DFT results

compound	case	functional	remark	impurity segregation energy at its preferred segregation site, relative to its preferred site in bulk copper (negative if bound) [eV]
N-containing symmetric tilt CSL boundary Σ13 (510)[001] in fcc-Cu	1.02 at/nm² of solute	RPBE	the same calculation in r2SCAN missed its lab check	-0.84